zeta-Nb4C3 (11-20) surface, 7.8 Å film by PBE (remark: doubtful: it includes the strain energy of another functional's geometry) => surface energy σ 3.13 J m⁻²
Zn5S3SeTe in Imm2, (010) surface, 3.9 Å film by r²SCAN => valence band maximum below the vacuum level 5.33 eV